DFT results

GaLiAs2O7 in C2 was studied in HSE, where its theoretical VBM–CBM gap equals 5.0 eV.

Within HSE, Fr2RbVF6 (francium rubidium vanadium fluoride) in R-3m is found to have a theoretical VBM–CBM gap of 3.7 eV.

Within HSE, AuSbSe in Pca21 is found to have a theoretical VBM–CBM gap of 0.6 eV.

Within r²SCAN+rVV10, Ba2NpS4 (barium neptunium sulfide) in Pbam is found to have a theoretical VBM–CBM gap of 1.0 eV.